With r2SCAN-D4//ωB97X-D3(BJ), we obtain for gaseous Mo(NtBu)(NH2)2 (name: diamido(tert-butylimido)molybdenum) (remark: not checked against measurements; a ground state's spin is unsure) an IP_vert of 5.75 eV, an adiabatic ionization energy of 5.76 eV and an electron affinity (adiabatic) of 0.78 eV.
Calculations on a freestanding ZrO₂ membrane with (010) faces and 2 cation layers, derived from the polar oIII polymorph (Pca2_1) (polar c axis, 2 O replaced with F (2 F per O) on each face of a 27 Å² surface cell) with r2SCAN+rVV10 (remark: not checked against measurements) yield an energy of the parent bulk crystal relative to the bulk monoclinic (P21/c) phase of 34.8 meV per cation.
Calculations on the loss of one H atom from adsorbed HCHO to the Ir(111) surface, leaving HCO* and H*, at a CH precoverage of 3.9 per nm² (slab area 1.03 × 10⁻¹⁴ cm² per cell) with RPBE//rev-vdW-DF2 (remark: any barrier to entering the layer is left out; the saddle is mainly another motion than the bond's breaking) yield a transition-state energy referenced to the vapour-phase reactant of 0.13 eV.
Calculations on Co(EtCp) adsorbed on Co(0001) with optB88-vdW//rev-vdW-DF2 (remark: the same calculation in rev-vdW-DF2 missed its lab check) yield an energy of formation from Co(s), CH₄(g) and H₂(g) of 6.00 eV.